First-principles data

[r2SCAN+D3(BJ)] Ti2Sn3Se10 [#12], 2D sheet, 2L: cleavage energy E_cl = 0.33 J m-2
[HSE06+D3] Re2STe3 [#2], 2D sheet, layer count 1: cleavage energy E_cl = 0.32 J m-2
[PET-OMat-S+D3(BJ) (machine-learned potential)] SiSe2 [P-4m2], sheet, 1 layer: cleavage energy E_cl = 0.30 J m-2
[r2SCAN+rVV10] Ge2SnF8 [C2/m], sheet, 2 layers: cleavage energy E_cl = 0.24 J m-2
[rVV10] WMoS3Se [#12], 2D sheet, layer count 1: cleavage energy E_cl = 0.45 J m-2
[r2SCAN+D3(BJ)] Bi2SSeI2 [#6], 2D sheet, 2L: cleavage energy E_cl = 0.21 J m-2
[r2SCAN+D3(BJ)] Ca2SCl2 [R-3m], sheet, 2 layers: cleavage energy E_cl = 0.20 J m-2
[rVV10] ScInS3 [#11], 2D sheet, layer count 1: cleavage energy E_cl = 0.33 J m-2
[HSE06+D3] MgI2 [R-3m], sheet, 3 layers: cleavage energy E_cl = 0.14 J m-2
[r2SCAN+D3(BJ)] Li2HfBr6 [P-31m], sheet, 1 layer: cleavage energy E_cl = 0.20 J m-2
[PET-MAD-S 1.6+D3(BJ) (machine-learned potential)] RhSbSe4 [#12], 2D sheet, 3L: cleavage energy E_cl = 0.40 J m-2
[HSE06+D3] InGa5Se2S4 [#8], 2D sheet, 2L: cleavage energy E_cl = 0.21 J m-2